Relaxed structures from a DFT study of these cases:
- Sc in place of one Si atom in the top plane of the Si-terminated tetragonal WSi2(112) surface
- Sc in place of one Si atom 0.5 Å below the Si-terminated tetragonal WSi2(112) surface
- Sc in place of one Si atom 2.5 Å below the Si-terminated tetragonal WSi2(112) surface
- Sc in place of one Si atom 4.4 Å below the Si-terminated tetragonal WSi2(112) surface

They can include metastable forms, forms that only their symmetry keeps from distorting, and reference structures, such as a clean host or a free molecule. Many lattices were held, and may come from another functional. Learned potentials proposed many of the starting structures, and made any amorphous part.

A slab (1 Sc, 47 Si and 20 W atoms), relaxed in rev-vdW-DF2 with the first 20 atoms held:
68
Lattice="9.1245 0 0 -4.5622 9.0855 0 0 0 24" pbc="T T F"
Si 2.281 3.577 5.5
Si 6.843 3.577 5.5
Si -2.281 8.12 5.5
Si 2.281 8.12 5.5
Si 0 2.423 6.17
Si 4.562 2.423 6.17
Si 0 6.966 6.17
Si 4.562 6.966 6.17
W 2.281 1.302 6.821
W 6.843 1.302 6.821
W -2.281 5.844 6.821
W 2.281 5.844 6.821
Si 0 0.18 7.473
Si 4.562 0.18 7.473
Si 0 4.723 7.473
Si 4.562 4.723 7.473
Si 2.281 3.569 8.143
Si 6.843 3.569 8.143
Si -2.281 8.111 8.143
Si 2.281 8.111 8.143
W -0.002 2.438 8.812
W 4.564 2.437 8.812
W 0 6.979 8.811
W 4.561 6.98 8.811
Si 2.281 1.301 9.422
Si 6.843 1.3 9.418
Si -2.282 5.842 9.417
Si 2.28 5.843 9.419
Si 0.003 0.157 10.112
Si 4.563 0.157 10.113
Si 0.001 4.696 10.112
Si 4.564 4.695 10.112
W 2.281 3.569 10.753
W 6.844 3.566 10.775
W -2.281 8.109 10.751
W 2.282 8.108 10.759
Si -0.001 2.449 11.472
Si 4.564 2.449 11.472
Si 0 6.986 11.463
Si 4.564 6.984 11.461
Si 2.282 1.298 12.102
Si 6.844 1.298 12.086
Si -2.279 5.831 12.085
Si 2.283 5.826 12.099
W 0.016 0.158 12.726
W 4.546 0.161 12.724
W 0.013 4.702 12.739
W 4.557 4.702 12.739
Si 2.285 3.532 13.341
Si -2.274 8.098 13.34
Si 2.287 8.081 13.337
Si 6.843 3.556 13.412
Si -0.01 6.999 14.218
Si 4.553 6.993 14.211
Si -0.026 2.485 14.319
Si 4.596 2.486 14.327
W 6.846 1.181 14.602
W -2.274 5.843 14.625
W 2.286 1.275 14.667
W 2.287 5.778 14.667
Si -0.042 0.181 15.343
Si 4.537 0.181 15.341
Si -0.033 4.758 15.388
Si 4.592 4.759 15.391
Si 2.25 3.49 15.838
Si -2.508 8.021 15.837
Si 2.079 8.008 15.831
Sc 6.829 3.37 16.21

A slab (1 Sc, 47 Si and 20 W atoms), relaxed in rev-vdW-DF2 with the first 20 atoms held:
68
Lattice="9.1245 0 0 -4.5622 9.0855 0 0 0 24" pbc="T T F"
Si 2.281 3.577 5.5
Si 6.843 3.577 5.5
Si -2.281 8.12 5.5
Si 2.281 8.12 5.5
Si 0 2.423 6.17
Si 4.562 2.423 6.17
Si 0 6.966 6.17
Si 4.562 6.966 6.17
W 2.281 1.302 6.821
W 6.843 1.302 6.821
W -2.281 5.844 6.821
W 2.281 5.844 6.821
Si 0 0.18 7.473
Si 4.562 0.18 7.473
Si 0 4.723 7.473
Si 4.562 4.723 7.473
Si 2.281 3.569 8.143
Si 6.843 3.569 8.143
Si -2.281 8.111 8.143
Si 2.281 8.111 8.143
W 0 2.438 8.817
W 4.562 2.438 8.813
W 0 6.98 8.816
W 4.562 6.983 8.804
Si 2.278 1.302 9.423
Si 6.845 1.302 9.423
Si -2.28 5.844 9.416
Si 2.279 5.844 9.416
Si 0.002 0.163 10.129
Si 4.563 0.15 10.103
Si 0.001 4.694 10.113
Si 4.564 4.696 10.104
W 2.29 3.573 10.767
W 6.837 3.573 10.768
W -2.277 8.113 10.771
W 2.278 8.112 10.772
Si 4.563 2.428 11.45
Si 4.562 6.991 11.404
Si 0.001 2.447 11.474
Si 0 6.991 11.452
Si 2.282 1.3 12.097
Si 6.846 1.301 12.097
Si -2.265 5.846 12.098
Si 2.268 5.845 12.097
W 4.565 0.146 12.741
W 0.002 0.159 12.723
W 0.002 4.698 12.741
W 4.564 4.704 12.718
Si 2.263 3.561 13.366
Si 6.866 3.561 13.366
Si -2.309 8.132 13.413
Si 2.31 8.131 13.411
Si 4.565 6.861 13.954
Si 4.562 2.486 14.22
Si 0.002 6.991 14.165
Si 0 2.384 14.354
W 2.344 1.29 14.658
W 6.785 1.288 14.658
W -2.278 5.845 14.682
W 2.284 5.845 14.682
Si 4.564 0.226 15.346
Si -0.005 4.719 15.342
Si 4.555 4.733 15.34
Sc 4.564 8.887 15.629
Si 2.295 3.501 15.899
Si 6.732 3.499 15.895
Si -1.973 8.071 15.959
Si 1.977 8.071 15.956

A slab (1 Sc, 47 Si and 20 W atoms), relaxed in rev-vdW-DF2 with the first 20 atoms held:
68
Lattice="9.1245 0 0 -4.5622 9.0855 0 0 0 24" pbc="T T F"
Si 2.281 3.577 5.5
Si 6.843 3.577 5.5
Si -2.281 8.12 5.5
Si 2.281 8.12 5.5
Si 0 2.423 6.17
Si 4.562 2.423 6.17
Si 0 6.966 6.17
Si 4.562 6.966 6.17
W 2.281 1.302 6.821
W 6.843 1.302 6.821
W -2.281 5.844 6.821
W 2.281 5.844 6.821
Si 0 0.18 7.473
Si 4.562 0.18 7.473
Si 0 4.723 7.473
Si 4.562 4.723 7.473
Si 2.281 3.569 8.143
Si 6.843 3.569 8.143
Si -2.281 8.111 8.143
Si 2.281 8.111 8.143
W 0 2.434 8.813
W 4.563 2.434 8.812
W 0 6.982 8.823
W 4.562 6.983 8.81
Si 2.282 1.297 9.416
Si 6.841 1.297 9.416
Si -2.28 5.843 9.419
Si 2.279 5.844 9.42
Si 0.002 0.154 10.138
Si 4.564 0.152 10.111
Si 0.001 4.701 10.106
Si 4.564 4.695 10.106
W 2.285 3.571 10.756
W 6.841 3.571 10.756
W -2.293 8.111 10.774
W 2.295 8.111 10.775
Si 0.001 2.443 11.428
Si 4.563 6.985 11.427
Si 4.563 2.432 11.451
Si 0 7.001 11.492
Si 2.268 1.298 12.087
Si 6.859 1.297 12.085
Si -2.255 5.835 12.111
Si 2.261 5.833 12.111
W 4.563 0.179 12.714
W 0.003 4.672 12.72
W 4.566 4.694 12.721
W 0.001 0.14 12.798
Si 2.303 3.562 13.367
Si 6.828 3.561 13.364
Si -2.151 8.098 13.368
Si 2.149 8.095 13.368
Si 0.005 2.414 14.013
Si 4.57 6.867 14.012
Si 4.564 2.479 14.271
W 2.32 1.31 14.643
W 6.813 1.312 14.639
Si 0.005 7.072 14.577
W -2.293 5.819 14.679
W 2.302 5.818 14.677
Si 0.001 4.701 15.327
Si 4.568 0.249 15.411
Si 4.563 4.693 15.355
Si -3.126 8.168 15.616
Si 3.159 8.174 15.596
Si 2.203 3.522 15.901
Si 6.891 3.518 15.894
Sc 0.01 1.431 16.396

A slab (1 Sc, 47 Si and 20 W atoms), relaxed in rev-vdW-DF2 with the first 20 atoms held:
68
Lattice="9.1245 0 0 -4.5622 9.0855 0 0 0 24" pbc="T T F"
Si 2.281 3.577 5.5
Si 6.843 3.577 5.5
Si -2.281 8.12 5.5
Si 2.281 8.12 5.5
Si 0 2.423 6.17
Si 4.562 2.423 6.17
Si 0 6.966 6.17
Si 4.562 6.966 6.17
W 2.281 1.302 6.821
W 6.843 1.302 6.821
W -2.281 5.844 6.821
W 2.281 5.844 6.821
Si 0 0.18 7.473
Si 4.562 0.18 7.473
Si 0 4.723 7.473
Si 4.562 4.723 7.473
Si 2.281 3.569 8.143
Si 6.843 3.569 8.143
Si -2.281 8.111 8.143
Si 2.281 8.111 8.143
W 0.006 2.433 8.818
W 4.555 2.434 8.819
W 0.003 6.988 8.805
W 4.56 6.988 8.808
Si 2.28 1.298 9.429
Si 6.843 1.291 9.413
Si -2.281 5.846 9.419
Si 2.281 5.838 9.413
Si 0.004 0.16 10.119
Si 4.559 0.159 10.117
Si 0.006 4.708 10.103
Si 4.561 4.706 10.107
W 6.846 3.573 10.682
W 2.28 3.555 10.762
W -2.284 8.099 10.768
W 2.283 8.112 10.767
Si -0.029 2.464 11.502
Si 4.6 2.459 11.503
Si -0.006 6.991 11.464
Si 4.57 6.988 11.468
Si 6.84 1.191 12.081
Si 2.283 1.291 12.105
Si -2.281 5.804 12.116
Si 2.284 5.834 12.094
W 4.504 4.737 12.711
W 0.068 4.756 12.698
W 0.014 0.15 12.762
W 4.55 0.144 12.753
Sc 6.879 3.44 13.418
Si 2.29 3.534 13.363
Si -2.283 8.071 13.368
Si 2.28 8.058 13.381
Si 4.548 6.976 14.228
Si 4.532 2.417 14.346
Si -0.005 6.974 14.252
Si -0.001 2.356 14.385
W 2.286 1.252 14.666
W -2.29 5.847 14.71
W 2.288 5.769 14.679
W 6.833 1.115 14.785
Si -0.137 4.686 15.333
Si 0.003 0.096 15.406
Si 4.504 0.116 15.379
Si 4.557 4.746 15.368
Si 1.948 3.466 15.872
Si 2.13 7.949 15.91
Si -2.391 7.999 15.921
Si 6.379 3.374 16.088

A slab (1 Sc, 47 Si and 20 W atoms), relaxed in rev-vdW-DF2 with the first 20 atoms held:
68
Lattice="9.1245 0 0 -4.5622 9.0855 0 0 0 24" pbc="T T F"
Si 2.281 3.577 5.5
Si 6.843 3.577 5.5
Si -2.281 8.12 5.5
Si 2.281 8.12 5.5
Si 0 2.423 6.17
Si 4.562 2.423 6.17
Si 0 6.966 6.17
Si 4.562 6.966 6.17
W 2.281 1.302 6.821
W 6.843 1.302 6.821
W -2.281 5.844 6.821
W 2.281 5.844 6.821
Si 0 0.18 7.473
Si 4.562 0.18 7.473
Si 0 4.723 7.473
Si 4.562 4.723 7.473
Si 2.281 3.569 8.143
Si 6.843 3.569 8.143
Si -2.281 8.111 8.143
Si 2.281 8.111 8.143
W 0 2.423 8.804
W 4.563 2.442 8.774
W -0.001 6.987 8.805
W 4.562 6.964 8.819
Si 2.312 1.313 9.436
Si 6.813 1.312 9.436
Si -2.285 5.839 9.415
Si 2.284 5.839 9.414
Si 0.003 0.153 10.093
Si 4.566 0.162 10.136
Si 0 4.694 10.101
Si 4.563 4.662 10.137
W 2.224 3.602 10.745
W 6.901 3.6 10.746
W -2.289 8.098 10.757
W 2.29 8.098 10.756
Si 0.001 6.947 11.432
Si 4.564 6.996 11.445
Si -0.001 2.434 11.459
Sc 4.561 2.447 11.761
Si 2.221 1.24 12.103
Si 6.902 1.238 12.102
Si -2.266 5.841 12.1
Si 2.267 5.843 12.101
W 0 0.156 12.755
W 0.001 4.681 12.751
W 4.564 4.859 12.815
W -0.001 9.083 12.781
Si 2.334 3.544 13.335
Si 6.791 3.541 13.339
Si -2.276 8.063 13.355
Si 2.286 8.065 13.356
Si -0.005 2.465 14.228
Si -0.014 6.955 14.235
Si 4.544 7.009 14.244
Si 4.562 2.489 14.593
W 2.284 1.253 14.668
W 6.841 1.253 14.667
W -2.284 5.775 14.686
W 2.291 5.781 14.686
Si 4.515 0.123 15.401
Si -0.034 0.208 15.386
Si -0.009 4.712 15.361
Si 4.555 4.747 15.444
Si -2.532 7.987 15.842
Si 2.073 7.999 15.849
Si 2.139 3.453 15.861
Si 6.869 3.458 15.877
